| Crystal | Space group | System | Method | Magnetic-ion contribution to the states at the poorer edge of the DMFT gap (0 if there is no gap or a wide band sets it) [%] |
|---|---|---|---|---|
| Mn2Be17 intermetallic | R-3m | double counting: fixed, kelvin: 600 | PBEsol+DMFT at 600 K with a fixed double counting | 0.0 |